Simulation summary

At the r2SCAN+rVV10 level, I4/mmm TiAl3(112) on F-43m BN(110) (remark: this method failed a lab check: work of separation) shows a work of separation per unit area of 1.93 J/m^2. According to r2SCAN+rVV10, hexagonal Si$_3$N$_4$(10$\bar{1}$0)/Sb$_2$S$_3$(100) has a work of separation per unit area of 0.941 J/m^2, a smallest cross-interface atomic separation of 2.05 Å and an interface dipole of 0.675 eV. According to r2SCAN with HSE06 band edges, a WSi$_2$/InGaAs$_2$(110) Schottky junction (remark: this method failed a lab check: a barrier's change between two contacts on one III–V crystal; this method failed a lab check: a barrier's change between two nitrides or other such compounds on Si or Ge) has a barrier height Φ$_{Bn}$ of -0.157 eV and a barrier height Φ$_{Bp}$ of 0.676 eV. According to r2SCAN+rVV10 with HSE06 band edges, I41/amd SrCu2O2(100) on 4H SiC(11-20) has a valence band lineup (film measured from the substrate) of -0.831 eV and a conduction band lineup (film measured from the substrate) of -0.880 eV. According to r2SCAN+rVV10 with HSE06 band edges, Al(100) on top of RbI(100) (remark: this method failed a lab check: a barrier's change between two metals on one substrate) has a barrier height Φ$_{Bn}$ of 2.37 eV and a barrier height Φ$_{Bp}$ of 2.24 eV. At the r2SCAN+rVV10 level, Pt$_6$Si$_5$(001)/LiCl(100) (remark: this method failed a lab check: work of separation) shows a work of separation per unit area of 0.391 J/m^2. At the r2SCAN meta-GGA level, PbGe2O6 (P-31m) shows an atomic volume of 10.8 Å^3/atom. At the r2SCAN+rVV10 level, RbBr(100)/YN(100) shows a work of separation per unit area of 0.312 J/m^2, a smallest cross-interface atomic separation of 3.29 Å and an interface dipole of -1.05 eV. According to r2SCAN+rVV10 with HSE06 band edges, a SnF$_4$(001)/HgF$_2$(100) stack has a valence band lineup (film measured from the substrate) of -2.76 eV and a conduction band lineup (film measured from the substrate) of 0.302 eV. At the r2SCAN+rVV10, without spin-orbit coupling, averaged at 300 K, over all directions level, TeO$_3$ (R32, rhombohedral) shows an average hole effective mass of 6.84 m0. At the r2SCAN+rVV10 level, P63mc MoN(11-20) on P63/mmc Ti(0001) shows a work of separation per unit area of 5.57 J/m^2, a smallest cross-interface atomic separation of 2.11 Å and a work function of the film minus that of the substrate of -0.606 eV. According to a dielectric-dependent hybrid+SOC, NaSbO3/PbSn0.5Ti0.5O3 on SrTiO3(001) has a valence band lineup (first layer measured from the second layer) of -1.68 eV, a computed bandgap of the first layer of 3.31 eV and a computed bandgap of the second layer of 3.08 eV. According to r2SCAN+rVV10, Mo(100)/cubic TaN(100) has a work of separation per unit area of 5.67 J/m^2, a smallest cross-interface atomic separation of 2.15 Å and a work function of the film minus that of the substrate of 0.784 eV. According to r2SCAN+rVV10 with HSE06 band edges, Ru$_7$B$_3$(11$\bar{2}$0) on top of RbCl(110) (remark: this method failed a lab check: a barrier's change between two metals on one substrate) has a barrier height Φ$_{Bn}$ of 2.11 eV and a barrier height Φ$_{Bp}$ of 4.19 eV. According to r2SCAN meta-GGA, the (100) surface of In4GaN5 (P21) has a surface formation energy of 1.57 J/m^2. According to r2SCAN meta-GGA, L12 LuAl$_3$ (Pm$\bar{3}$m, cubic) has an enthalpy of formation of -0.45 eV atom⁻¹.